Calculated properties

TASK gives an As vacancy near the interface of Al2O3 on As-terminated In0.5Ga0.5As(001) (1.1 Å into the In0.5Ga0.5As from interface 1, the upper As-terminated (001) face of In0.5Ga0.5As against Al2O3) (remark: one site in one model; a metastable level in HSE06; the same calculation in HSE06 missed its lab check) a thermodynamic charge-state transition energy (+3/+2) from the valence band top of In₀.₅Ga₀.₅As of 0.24 eV.